RbKBr2F2 (Cmcm, no. 63), -1.5% biaxial strain in the (100) plane; PBEsol+D3(BJ); strain energy: 2.723 meV/atom; mean in-plane normal stress in the tension-positive convention: -1.288 GPa